At the PBEsol level, LiClF2 (space group C2/m) (remark: without LO-TO splitting) shows a highest phonon wavenumber at q = 0 (without LO–TO splitting) of 486 cm-1.

According to LDA, NaLiH₄O₂BrI (space group #6) (under 8 GPa) (remark: without LO-TO splitting) has a highest phonon wavenumber at q = 0 (without LO–TO splitting) of 3302 cm-1.

At the PBEsol level, TiTaSb (space group I4/mmm) (+1.8% shear strain between [001] and [110]) (remark: without LO-TO splitting) shows a highest phonon wavenumber at q = 0 (without LO–TO splitting) of 249 cm-1.

At the BEEF-vdW level, Mg₂Pd₂Sn (space group #71) (remark: without LO-TO splitting) shows a highest phonon wavenumber at q = 0 (without LO–TO splitting) of 295 cm-1.

At the PBEsol level, 2H-ScCuO₂ (space group #194) (uniaxial strain ε = -1% along [1-100]) (remark: without LO-TO splitting) shows a highest phonon wavenumber at q = 0 (without LO–TO splitting) of 741 cm-1.

At the r²SCAN level, Cs₂PtF₄Cl₂ (space group #139) (remark: without LO-TO splitting) shows a highest phonon wavenumber at q = 0 (without LO–TO splitting) of 561 cm-1.

Experimentally, Si (Fd-3m) has a highest zone-centre phonon of 520 cm⁻¹ (Raman scattering). At the PET-OMAD-S (machine-learned potential) level, Si (remark: without LO-TO splitting) shows a highest phonon wavenumber at q = 0 (without LO–TO splitting) of 506 cm-1.

At the MACE-MPA-0 (machine-learned potential) level, Hf₂Au₃Li (space group #99) (remark: without LO-TO splitting) shows a highest phonon wavenumber at q = 0 (without LO–TO splitting) of 435 cm-1.

According to AM05, ordered Ba₀.₂₅Ca₀.₇₅Se (space group #123) (remark: without LO-TO splitting) has a highest phonon wavenumber at q = 0 (without LO–TO splitting) of 227 cm-1.

According to r2SCAN+D3(BJ), NS₂ (space group #204) (remark: without LO-TO splitting) has a highest phonon wavenumber at q = 0 (without LO–TO splitting) of 1273 cm-1.

According to PBEsol, Pd₂CuSn (space group #139) (ε_biax = -4.5% in the (010) plane, all other strains zero) (remark: without LO-TO splitting) has a highest phonon wavenumber at q = 0 (without LO–TO splitting) of 249 cm-1.

According to MACE-MPA-0 (machine-learned potential), BaPdSiGe2 (space group I4mm) (+1% biaxial strain in the (100) plane) (remark: without LO-TO splitting) has a highest phonon wavenumber at q = 0 (without LO–TO splitting) of 249 cm-1.